DFT results

RuH(PF₂)₂(PF₃)₂* → RuH(PF₂)(PF₃)₂* + PF₂* on Ru(0001); harmonic transition-state theory on r2SCAN+rVV10//rev-vdW-DF2 (remark: the same calculation in rev-vdW-DF2 missed its lab check on barriers; a bond is so stretched that an adsorbate may be little more than its pieces; the saddle has no imaginary mode on a rigid slab; the path may not begin at the reactant's pose); log10 of the rate constant of the forward reaction in s⁻¹ at 200 °C 10.4; log10 of the rate constant of the forward reaction in s⁻¹ at 300 °C 10.8; log10 of the rate constant of the forward reaction in s⁻¹ at 400 °C 11.0
reaction Mo(N(CH3)2)* + O* → Mo(CH3NCH2)* + OH* on Mo(111); harmonic transition-state theory on rev-vdW-DF2 (remark: this method missed its lab check on barriers); log10 of the forward rate constant in s⁻¹ at 200 °C, per site at unit coverages 2.8; log10 of the forward rate constant in s⁻¹ at 300 °C, per site at unit coverages 4.5; log10 of the forward rate constant in s⁻¹ at 400 °C, per site at unit coverages 5.7; 300 °C reverse rate constant per site at unit coverages, log10(k/s⁻¹) 9.3
splitting of an adsorbed N₂ molecule into 2 N adatoms on Cl-precovered Rh(111), Cl coverage 7.0 nm⁻², surface cell area 1.01 nm²; harmonic transition-state theory on optB88-vdW//rev-vdW-DF2 (remark: the same calculation in rev-vdW-DF2 missed its lab check on clean surfaces' barriers; the layer rearranges into a higher form than its reference, and a lower one may exist); log10 of the rate constant of the forward reaction in s⁻¹ at 200 °C -26.0; log10 of the rate constant of the forward reaction in s⁻¹ at 300 °C -19.9; log10 of the rate constant of the forward reaction in s⁻¹ at 400 °C -15.6; 300 °C reverse rate constant per site at unit coverages, log10(k/s⁻¹) -4.8; decadic logarithm of the reactive sticking coefficient at 300 °C in the absence of blocking by the layer -31.8
PF_ads → F_ads + P_ads on tetragonal-phase MoSi₂(112), Si-terminated; harmonic transition-state theory on rev-vdW-DF2 (remark: this method missed its lab check on barriers); log10 of the rate constant of the forward reaction in s⁻¹ at 200 °C 8.7; log10 of the rate constant of the forward reaction in s⁻¹ at 300 °C 9.5; log10 of the rate constant of the forward reaction in s⁻¹ at 400 °C 10.0
the reaction CH2CH2I* → C2H4* + I* on Ir(111); harmonic transition-state theory on rev-vdW-DF2 (remark: this method missed its lab check on barriers); log10 of the rate constant of the forward reaction in s⁻¹ at 200 °C 13.0; log10 of the rate constant of the forward reaction in s⁻¹ at 300 °C 13.1; log10 of the rate constant of the forward reaction in s⁻¹ at 400 °C 13.1; 300 °C reverse rate constant per site at unit coverages, log10(k/s⁻¹) 0.2
decomposition of chemisorbed or physisorbed CH₂NCH₂ to surface-bound CH₂NCH and H on Al/Co-terminated CoAl(110); harmonic transition-state theory on rev-vdW-DF2 (remark: this method missed its lab check on barriers); log10 of the rate constant of the forward reaction in s⁻¹ at 200 °C 8.7; log10 of the rate constant of the forward reaction in s⁻¹ at 300 °C 9.5; log10 of the rate constant of the forward reaction in s⁻¹ at 400 °C 10.0; 300 °C reverse rate constant per site at unit coverages, log10(k/s⁻¹) 6.3